Simulation summary

| formula | symmetry | method | result | lab value |
|---|---|---|---|---|
| GaInCu₂Pd₂ | P6̄m2 | revTPSS | Fermi-level density of states 0.368 states/eV per atom | - |
| L12 FeNi3 | Pm-3m | PBEsol | Fermi-level density of states 0.764 states/eV per atom; spin polarization near the Fermi level -60.74 %; maximum atom-resolved spin moment 2.863 μB | ordered moment 3.1 μB (single crystal, for Fe, 300 K, atomically ordered, neutron scattering) |
| Ag₂BaAs₂ | I4/mmm | r2SCAN | Fermi-level density of states 0.318 states/eV per atom | - |
| ZnPb₂H₆ | I4/mmm | r2SCAN | Fermi-level density of states 0.113 states/eV per atom | - |